DFT (r2SCAN) run on Ac2Cu2O5 in Cmcm, orthorhombic finished: maximum atomic magnetic moment μ_max = 0.47 μB, magnetization = 0.00 T, energy gain of the FM state over the most stable alternative spin configuration = -53 meV per magnetic atom
r2SCAN+U run on LiAl2Cr3O8 in R3m, rhombohedral finished: maximum atomic magnetic moment μ_max = 2.38 μB, magnetization = 0.00 T, energy gain of the FM state over the most stable alternative spin configuration = -40 meV per magnetic atom